crystal, symmetry, system, functional, result
Sn0.107Ge0.893S, Pnma, disordered solid solution, HSE06, bandgap calculated with spin–orbit coupling (SOC) 1.71 eV; computed E_g^dir 1.74 eV; computed bowing parameter b of the energy gap 0.04 eV
GdReB4, Pbam, "(010) surface, ending in B over B and Gd", r2SCAN, surface energy 2.57 J m-2
olivine-type calcium thiosilicate, -, "chlorine incorporated on the sulfur sublattice, 8d: 0.17, 0.54, 0.27", r2SCAN with HSE06 band edges, (1+/0) donor level above the valence band 2.68 eV; (1+/0) donor level below the conduction band 1.57 eV; (0/1-) acceptor level above the valence band 3.09 eV; (0/1-) acceptor level below the conduction band 1.16 eV
calcium pyroselenite, Pbca, "yttrium incorporated on the calcium sublattice, growth conditions most conducive to defect formation", r2SCAN with HSE06 band edges, "defect formation energy ΔH_D,q (q = +1, E_F = E_V) -1.85 eV; defect formation energy ΔH_D,q (q = 0, E_F = E_V) 0.77 eV; defect formation energy ΔH_D,q (q = -1, E_F = E_V) 4.73 eV; defect formation energy ΔH_D,q (q = -2, E_F = E_V) 8.44 eV; defect formation energy ΔH_D,q (q = -3, E_F = E_V) 11.89 eV"
Ca3Au2Ga4, C2/m, "(001) surface, ending in CaGa over Au", r2SCAN, surface energy 0.89 J m-2
Li4Ta3NbO12, R3, "tantalum vacancy, 3a site at x = 0, y = 0, z = 0.39, growth conditions giving the lowest defect formation energy", r2SCAN with HSE06 band edges, "defect formation energy ΔH_D,q (q = +3, E_F = E_V) 2.08 eV; defect formation energy ΔH_D,q (q = 0, E_F = E_V) 6.66 eV; defect formation energy ΔH_D,q (q = -1, E_F = E_V) 9.08 eV; defect formation energy ΔH_D,q (q = -2, E_F = E_V) 11.80 eV; defect formation energy ΔH_D,q (q = -3, E_F = E_V) 14.50 eV; defect formation energy ΔH_D,q (q = -4, E_F = E_V) 16.48 eV"
Zr3C2S, P63/mmc, "(10-11) facet, top layer Zr, then C, S (out of CS), 2 Zr (out of 3 Zr), Zr, C (out of CS) and C", r2SCAN, workfunction 3.33 eV
Y3CuSnS7, P63, "(10-10) surface, ending in half a plane of Cu over S, from the bulk band edges", HSE06, ionization potential (IP) 6.48 eV
SrGeTeO6, P312, "fluorine incorporated on the oxygen sublattice, growth conditions most conducive to defect formation", r2SCAN with HSE06 band edges, "defect formation energy ΔH_D,q (q = +1, E_F = E_V) -1.97 eV; defect formation energy ΔH_D,q (q = 0, E_F = E_V) 1.91 eV; defect formation energy ΔH_D,q (q = -1, E_F = E_V) 5.80 eV"
Na2Pd(NO3)4, P21/c, "(001) facet, top layer a half layer of O, then O, N, O, a half layer of O and Na, from the bulk band edges", HSE06, ionization potential (IP) 8.57 eV
layered perovskite Ca3Ti2O7, -, aluminum incorporated on the titanium sublattice, r2SCAN with HSE06 band edges, unpaired electron count at charge +2 1; unpaired electron count at charge +1 0.00; unpaired electron count at charge 0 1; unpaired electron count at charge -1 0.00
BaNb4O6, P4/mmm, "neutral oxygen vacancy, 1c site (0.5, 0.5, 0), under O-rich conditions", r2SCAN, E_f (unrelaxed) 5.72 eV; change in net magnetisation 0.0 μB